Simulation summary

A Si dangling bond (backed by three Si, a centre of the Pb family) near the interface of SiO2 on Si0.75Ge0.25(110) strained to Si (0.9 Å into the Si0.75Ge0.25 from interface 1, total charge 0, reaction: Si-H → bare Si + H in a nearby bond) was studied in RPBE (remark: one path at one site in one model; the same calculation in HSE06 missed its lab check), where its forward barrier height equals 2.41 eV, its E_a,rev equals 0.69 eV and its E_FS − E_IS equals 1.73 eV.
In-site Mo next to the F interstitial in bixbyite indium oxide (space group Ia-3, No. 206) (charge +1, spin 1/2, on the In site with 6 O at a mean 2.19 Å, about C1 symmetry, nucleus: O with 1 Mo at 1.94 Å and 3 In at 2.27 to 2.31 Å, 1.94 Å from the atom with the most spin) was studied in PBEsol on HSE06 geometries, where its ¹⁷O isotropic hyperfine coupling constant equals 0.71 MHz, its anisotropic ¹⁷O hyperfine coupling constant b (A∥ = a + 2b) equals -7.20 MHz, its oxygen-17 quadrupole coupling constant (QCC) equals 2.46 MHz and its local spin population from Voronoi analysis equals 0.050 electrons.